Simulation summary

Q: What does PW91 give for ordered Zr0.5Ti0.5Li (space group Imma)?
A: The formation energy per atom is 0.10 eV per atom.

Q: What does LDA give for the (100) facet of ordered In0.25Al0.75As (space group I4/mmm) (8.1 Å thick film)?
A: The average DOS within approximately ±0.2 eV of the Fermi level is 0.557 states/eV per atom.

Q: What does GGA-PBE give for the (10-10) surface of MgZnO2 (space group R-3m) (3.5 Å film)?
A: The electron affinity (EA) is 4.11 eV.

Q: What does LDA give for Hg substituting for Ga (next to 1 Ga and 3 Se) in Ga2SeS (space group P-6m2) (1 in 16) (remark: doubtful: it includes the strain energy of another functional's geometry)?
A: The substitutional energy is 1.70 eV.

Q: What does PBE0 give for a Si atom occupying an In lattice site (site 4 of 8) in In8 S2 Se3 Te3 (space group P3m1) (12.5% Si doping) (remark: doubtful)?
A: The total spin magnetic moment of the cell is 0.250 μ_B and the largest local magnetic moment (spin contribution) is 0.067 μ_B.

Q: What does HSE06 give for a neutral Li vacancy in LiNbF6 (space group R-3) (32-atom cell)?
A: The calculated max. energy gap near EF is 6.733 eV, the calculated gap between the highest occupied and lowest unoccupied levels is 0.000 eV, the total spin magnetic moment of the cell is 1 μ_B and the largest local magnetic moment (spin contribution) is 0.101 μ_B.

Q: What does HSEsol give for thortveitite-type Sc2Si2O7?
A: The calculated max. energy gap near EF is 6.420 eV and the calculated gap between the highest occupied and lowest unoccupied levels is 6.420 eV.

Task: estimate the GGA-PBEsol result for the (11-20) facet of Al1 In2 P3 (space group P3m1) (6.1 Å thick film).
Answer: average nearest-neighbor distance 2.433 Å, distance between the top and bottom atomic planes of the slab 4.654 Å and closest atom–atom distance 2.321 Å

Task: estimate the GGA-PBEsol result for a Sc atom occupying a Ta lattice site in Mo1 Ta1 (space group Cmmm) (1 in every 16 substituted).
Answer: substitutional energy 1.13 eV

Q: What does GGA-PBE give for the (001) facet of α-SrSi2 (4.9 Å thick film) (remark: doubtful: it includes the strain energy of another functional's geometry)?
A: The surface formation energy is 0.85 J m⁻².

Q: What does RPBE give for the (010) facet of Co1 Ge2 Ni1 (space group Pmn21) (16.0 Å thick film)?
A: The work function Φ is 4.51 eV.

Task: estimate the GGA-PBEsol result for N4 Sn3 (space group P31c).
Answer: cell parameter a 9.106 Å and unit-cell parameter c 6.591 Å